low-density a-InGaZnO4 (ρ = 5.24 g/cm³), O atom (neighbours Zn at 1.99 Å (which has 4 O), In at 2.14 Å (4 O), In at 2.16 Å (4 O), In at 2.38 Å (6 O); 2.74 Å from the defect) at an O vacancy (charge +1; the missing O was bonded to 2 In and 2 Zn; nearest metals In at 2.2 Å, Zn at 2.4 Å, In at 2.5 Å, Zn at 2.6 Å and Ga at 3.7 Å)
functional: HSE06 on r2SCAN geometries
remark: not checked against measurements; a learned potential made the glass; this form is never the stable one in HSE06
¹⁷O isotropic hyperfine coupling constant: -65.8 MHz
principal ¹⁷O hyperfine coupling constant of smallest magnitude: -57.2 MHz
¹⁷O HFC tensor principal value of intermediate magnitude: -57.5 MHz
¹⁷O hyperfine tensor eigenvalue of greatest magnitude: -82.8 MHz